Simulation summary

Task: estimate the DFT (PBE) result for a neutral Fe-on-Bi antisite (site 1 of 2) in ScBi2FeO6 (space group R3) (30-atom cell).
Answer: mean outward shift of the defect site's first shell of neighbours -0.229 Å and largest shift of a host atom 0.408 Å

Task: estimate the HSE06@PBE result for the LiNaS₂(010) surface (space group C2/m) (6.9 Å film).
Answer: computed smallest direct gap 2.258 eV